First-principles data

wurtzite GaN (P63mc), boron dopant on a nitrogen site, charge state -1, 1 unpaired electron, free-carrier scattering neglected, defect concentration 1 × 10²⁰ cm⁻³, T = 300 K, RTA
functional: r2SCAN + T-matrix and Boltzmann transport
remark: this method missed its lab check on dopants that give free carriers; the defect's scattering is probably a little low; leaves out scattering by the defect's spin or reorientation; the change in the bonds probably reaches beyond the atoms calculated
phonon frequency (below which 50% of the heat is carried): 2.7 THz
phonon mean free path (below which 50% of the heat is carried): 150 nm

diamond-cubic Ge (Fd-3m), Nb on Ge's site, neutral, 1 unpaired electron, Nb relaxed off the site, like an interstitial beside a vacancy, 1e20 defects/cm³, 300 K, relaxation-time approximation
functional: r2SCAN + T-matrix and Boltzmann transport
remark: this method missed its lab check; leaves out scattering by the defect's spin or reorientation; rough, as its electronic state depends on the k-points
phonon frequency (below which 50% of the heat is carried): 0.83 THz
phonon mean free path (below which 50% of the heat is carried): 1400 nm

zinc-blende GaSb (F-43m), zinc in an interstitial position, charge state 0, defect concentration 1×10²⁰ cm⁻³, T = 300 K, within the RTA
functional: r2SCAN + T-matrix and Boltzmann transport
remark: this method missed its lab check
phonon frequency (below which 50% of the heat is carried): 0.98 THz
phonon mean free path (below which 50% of the heat is carried): 320 nm